First-principles data

With HSE06, we obtain for As on the Sn site in Ag2Sn in C2/m (1 of 12 replaced) (remark: doubtful: it includes the strain energy of another functional's geometry) a ΔE_sub of 0.24 eV.
With r²SCAN, we obtain for Ta on the Zr site (next to 2 C and 4 N) in Hf3Zr3CN3 in P1 (1 of 9 replaced) a ΔE_sub of 1.29 eV.
With PBEsol+D3(BJ), we obtain for the BeZnTe2 (11-20) surface in P3m1 (10.3 Å thin film) an ionization potential of 5.29 eV.
Calculations on Pd on the Cu site (site 2 of 2) in La2Cu3Ga in Fmmm (doped with 5.56% palladium) with rev-vdW-DF2 yield a mean density of states in a window of roughly ±0.4 eV centred on EF of 0.826 states/eV per atom.